Simulation summary

GGA-PBE run on orthorhombic CoCuSi2 in Pmn2_1 finished: length of lattice vector a = 3.417 Å, b lattice parameter = 5.182 Å, c = 5.675 Å, density ρ = 5.905 g/cc, mean NN distance = 2.294 Å, minimum interatomic distance = 2.281 Å